Simulation summary

[r2SCAN] interstitial hydrogen at an asymmetric 70° grain boundary in hexagonal close-packed ruthenium, boundary planes (10 -6 -4 1)/(8 -6 -2 -9), site no. 36 of 112 in order of increasing energy from a machine-learning potential, 0.99 solutes per nm²: shortest H-Ru distance = 1.91 Å, Bader charge of the H solute = -0.23 e, Voronoi volume of the H solute = 7.3 Å³